DFT results

Within HSE06 on r²SCAN geometries, an O atom (bonded to 1 In and 4 Zn; to 2 In and 3 Zn without the defect; 2.77 Å from the defect) at interstitial H (charge -1; as H on metal; nearest metals In at 1.9 Å, In at 1.9 Å, In at 3.1 Å, Zn at 3.1 Å and Zn at 3.2 Å) in amorphous In-Zn oxide (In:Zn = 1:2) (remark: such values missed their lab check; a learned potential made the glass; usually not the lowest form at this charge) is found to have an oxygen-17 quadrupolar coupling C_Q of 3.14 MHz.
Within transition-state theory on HSE06-D3(BJ)//r²SCAN+rVV10, the reaction GeH4(g) + H* → GeH3* + H2(g) (exchange with a surface group; the molecule's Ge atom gives one of its own H atoms to the leaving group, and takes the surface's) at a surface Si atom on hydrogen-terminated Si(001)-2×1 surface, in-plane strain +1.5% (positive = tensile) (periodic surface cell, 2.44 nm²) (remark: not checked against measurements; a lower path may exist) is found to have a log₁₀ of the rate of crossing the barrier from the gas, per free site, in s⁻¹, at p = 1 Torr and T = 400 °C of -9.4, a log₁₀ of the rate of crossing the barrier from the gas, per free site, in s⁻¹, at p = 1 Torr and T = 600 °C of -6.0, a log₁₀ of the rate of crossing the barrier from the gas, per free site, in s⁻¹, at p = 1 Torr and T = 800 °C of -3.8, a log₁₀ of the rate of crossing the barrier from the gas, per free site, in s⁻¹, at p = 1 Torr and T = 1000 °C of -2.3, a log10 k (s⁻¹) for barrier crossing from the adsorbed state, 400 °C of -2.4 and a log10 k (s⁻¹) for barrier crossing from the adsorbed state, 600 °C of 1.3.